Task: estimate the r2SCAN result for an O atom (bonded to 3 In; to 4 In without the defect; 2.92 Å from the defect) at an O vacancy (charge +2; the missing O was bonded to 2 In and 1 Ga; nearest metals In at 1.4 Å, In at 2.5 Å, Zn at 2.9 Å, Ga at 3.0 Å and Zn at 3.3 Å) in amorphous In-Ga-Zn-O (In:Ga:Zn = 5:1:3) (remark: not checked against measurements; a learned potential made the glass; includes a lasting rearrangement of the glass; without the cell's charged background, about 0.2 eV higher per unit of positive charge; with the core hole its sign may differ).
Answer: initial-state O 1s core-level binding energy shift relative to the O average in the defect-free film -0.69 eV and initial-state O 1s core-level binding energy shift relative to the same atom in the defect-free structure -0.20 eV

Task: estimate the DD-RSH-CAM result for a potassium substitutional on boron (K(B)) in cubic BN (remark: not converged with the cell's size).
Answer: (+/2+) thermodynamic transition level above the valence band edge 1.40 eV, (+/2+) thermodynamic transition level below the conduction band edge 5.14 eV, (0/+) thermodynamic transition level above the valence band edge 2.25 eV, (0/+) thermodynamic transition level below the conduction band edge 4.29 eV, (-/0) thermodynamic transition level above the valence band edge 2.66 eV and (-/0) thermodynamic transition level below the conduction band edge 3.88 eV

Q: What does r²SCAN ΔSCF give for the germanium-vacancy pair (Ge(Y)–V(Y)) in cubic Y2O3 (Ia-3, No. 206) (charge -2, on the Y site with 6 O at 2.28 Å and the Y site with 6 O at 2.25 to 2.33 Å, atom: O with 3 Y at 2.13 to 2.24 Å, 2.6 Å from the defect) (remark: such values missed their lab check)?
A: The EB(O 1s) − EB(O 1s, perfect crystal) is -1.24 eV, the initial-state term of ΔEB(O 1s) (defective minus perfect crystal) is -1.23 eV and the screening contribution to the O 1s binding-energy shift with respect to the pristine crystal is -0.01 eV.

Task: estimate the RPBE result for the Mn-doped (20-21)[1-210] symmetric tilt GB in hcp Ru (0.72 nm² per solute atom) (remark: the same calculation in r2SCAN missed its lab check).
Answer: minimum segregation energy over all sites, relative to a substitutional site in bulk Ru (negative if bound) -0.22 eV

Task: estimate the PBEsol on HSE06 geometries result for the magnesium-yttrium pair (Mg(Al)–Y(Al)) in sapphire (Al2O3) (charge +2, spin 3/2, about C1 symmetry, nucleus: O with 3 Al at 1.89 to 2.14 Å, with the most spin).
Answer: ¹⁷O isotropic hyperfine coupling constant -9.03 MHz, uniaxial hyperfine constant b of the oxygen-17 nucleus (A∥ = a + 2b) -26.6 MHz, ¹⁷O quadrupole coupling constant -7.38 MHz and spin-up minus spin-down electron count in the atom's Voronoi cell 0.524 electrons

Q: What does HSE06 on r²SCAN geometries give for an O atom (bonded to 2 Ga and 1 Zn; 2.46 Å from the defect) at interstitial H (charge -1; as H on metal; nearest metals Ga at 1.5 Å, Zn at 2.1 Å, Ga at 2.5 Å, Ga at 2.8 Å and Ga at 2.9 Å) in amorphous oxide of Ga and Zn in the atomic ratio 5:1 (remark: such values missed their lab check; a learned potential made the glass; usually not the lowest form at this charge)?
A: The C_Q (e²qQ/h) of ¹⁷O is 5.49 MHz.

Task: estimate the RPBE-D3//r²SCAN+rVV10 result for CH4 adsorbed on GaN(0001), with three F for every four top Ga atoms (coverage 0.95 per nm², intact) (remark: not checked against measurements; the slab has an unscreened polarization field; a bond of the surface opens).
Answer: adsorption energy (negative if bound) -0.17 eV

Q: What does PBEsol give for diffusion of the interstitial C along the (114)[1-10] symmetric tilt grain boundary in C11b WSi2 (remark: not checked against measurements)?
A: The Em along [1-10] is 1.60 eV, the Em along [22-1] is 1.60 eV, the lowest-direction migration energy relative to bulk is 0.68 eV and the migration barrier in the easiest direction minus the bulk's, plus the segregation energy is -2.04 eV.